Computed values

crystal & space group & theory & calculated E$_g$ [eV] \\
\hline
orthorhombic ordered SnSe$_{0.5}$S$_{0.5}$ & Pmc2$_1$ & HSE06 & 0.87 \\
tetragonal Bi$_3$O$_2$S$_3$ & I4/mmm & HSE06 & 0.87 \\